rhombohedral Ag1 Hf2 Zn16 (space group R3m) | DFT-r2SCAN | 5d-projected electron count per Hf site in the occupied bands 3.9 | DOS-weighted average of E − E$_F$ over occupied Hf 5d states -2.13 eV | 4d-projected electron count per Ag site in the occupied bands 9.8 | DOS-weighted average of E − E$_F$ over occupied Ag 4d states -5.53 eV | 3d-projected electron count per Zn site in the occupied bands 10 | DOS-weighted average of E − E$_F$ over occupied Zn 3d states -7.99 eV
rhombohedral Ba3 O9 Rh2 Ru1 (space group R3m) | DFT-r2SCAN | 5p-projected electron count per Ba site in the occupied bands 5.9 | VBM-referenced center of mass of the occupied Ba 5p partial DOS -11.87 eV | 4d-projected electron count per Rh site in the occupied bands 7.1 | VBM-referenced center of mass of the occupied Rh 4d partial DOS -3.48 eV | 4d-projected electron count per Ru site in the occupied bands 5.7 | VBM-referenced center of mass of the occupied Ru 4d partial DOS -4.69 eV